When In2Ga3AlP6 in Pm is calculated with PET-OMat-S (machine-learned potential), the ΔEf is -0.37 eV per atom.
We ran PBE+D3(BJ) on the neutral Te vacancy (V_Te) (site 3 of 4) in BiSb3S2Te4 in #8 (30-site supercell) and found that its mean radial shift ⟨Δr⟩ of the defect's first neighbours (negative if inward) is -0.177 Å and its maximum change in position of a host atom is 0.537 Å.
When neutral antisite Pd on the W sublattice (Pd_W) in WPtPd in #44 (-1.2% biaxial strain in the (001) plane of the ordered structure, 27-atom supercell, referenced to the pure elements) is calculated with BLYP (remark: doubtful: it includes the strain energy of another functional's geometry), the E_form is 0.54 eV.
When In4AlGaAs6 in #8 is calculated with r2SCAN meta-GGA, the volume per atom is 26.4 A^3/atom.